DFT results

Mn7FeNO17 in P1 by r2SCAN+U → V/N 11 Å3/atom
In3 Se4 in R3̄m by DFT (r2SCAN) → logarithmic average phonon frequency ω_log in r2SCAN 6.6 meV, λL (clean limit, r2SCAN) 78 nm, intrinsic coherence length ξ0 from r²SCAN 368 nm, r2SCAN superconducting gap anisotropy on the Fermi surface 58 %, twice the first moment of the Eliashberg function α²F(ω) in r2SCAN 60 meV²